Calculated properties

With HSE06 on r2SCAN+rVV10 geometries, we obtain for wurtzite Al0.67Sc0.33N with 2.08% Gd on the cation sublattice (cell and ions relaxed to zero stress, single Al31Sc16GdN48 SQS cell) (remark: this method missed its lab check; 4f levels left out) a computed energy gap (counting any defect levels) of 4.54 eV.